Q: What does PBE0-D3(BJ) give for the gas-phase reaction [MoCp(CO)3]2 → 2 MoCp(CO)3 (remark: not checked against measurements)?
A: The heat of dissociation at 298 K is 168.1 kJ mol⁻¹ and the ΔS of reaction at T = 298 K and p = 1 bar is 241 J/(mol K).

Q: What does HSE06 on r2SCAN geometries give for an In atom (bonded to 6 O; 3.69 Å from the defect) at an O vacancy holding one H (charge +1; as H on metal; the missing O was bonded to 2 In, 1 Ga and 1 Zn; nearest metals Zn at 1.8 Å, In at 2.0 Å, In at 2.1 Å, Ga at 2.8 Å and Ga at 3.5 Å) in amorphous In-Ga-Zn-O (In:Ga:Zn = 3:1:2) (remark: such values missed their lab check, which had only other elements; a learned potential made the glass)?
A: The ¹¹⁵In quadrupolar coupling constant C_Q is 104 MHz.

Task: estimate the r2SCAN+rVV10 result for the reaction Si-N + H2 → Si-H + H-N of one molecule with one Si-N bond in amorphous phase of Si<sub>3</sub>N<sub>4</sub> (after reaction at a single typical 1.74 Å bond, target Si originally 4-fold coordinated by N, leaving N 3-fold by Si at 93° and 145° to the bond) (remark: a learned potential made the glass; the attacked bond doesn't fully break).
Answer: attacked-Si Bader charge 3.00 e, Bader charge of the leaving nitrogen -2.04 e, partial charge (Bader) on the attacking H of the molecule -0.70 e and atoms-in-molecules (AIM) net charge of the transferred hydrogen 0.47 e

Q: What does PBE0-D3(BJ)//ωB97X-D3(BJ) give for dissociative electron attachment to gas-phase SbCl<sub>2</sub>(NCO) forming NCO⁻ and SbCl<sub>2</sub> (remark: not checked against measurements)?
A: The thermochemical threshold E<sub>th</sub>(0 K) is -0.09 eV.

Q: What does r2SCAN give for the migration of a substitutional Mo impurity atom into a neighboring V_Au in Au (Fm-3m) (migration path of 2.92 Å, initial-to-final site vector (0, 0.5, 0.5) in crystal coordinates) (remark: not checked against measurements; sensitive to the k-points; not relaxed in its magnetic state; may depend on the cell's size)?
A: The energy barrier E<sub>b</sub> is 0.96 eV.

Task: estimate the HSE06 ΔSCF on r2SCAN+rVV10 geometries result for an N atom (in C6H18HfN3; bonded to 2 C and Hf) of the adsorbed product of the step Hf(NMe2)4 → Hf(NMe2)3* + NMe2* on clean monoclinic ZrO<sub>2</sub>(-111) surface (coverage = 0.75/nm2) (remark: not checked against measurements; the product may have lower forms).
Answer: N 1s core-electron binding energy shift (ΔCEBE) relative to N coordinated by 2 C and one Hf in the free TDMAH molecule -0.23 eV

Task: estimate the ωB97M-V//ωB97X-D3(BJ) result for gaseous CrO2⁻ (anion of: chromium dioxide).
Answer: multiplicity of the most stable spin state 4

Task: estimate the RPBE//r2SCAN+rVV10 result for the reaction Hf* + F* + HCOOH(g) → Hf(HCOO)* + HF(g) at a top Hf atom (originally bonded to 5 F and 1 O) on a-HfO<sub>2</sub> with 6.7 F/nm² (A = 1.19 nm² per surface cell) (remark: not checked against measurements; one patch of a glass that a learned potential made; the surface is metastable, as it has a lower form).
Answer: reaction energy of the ligand's uptake 0.22 eV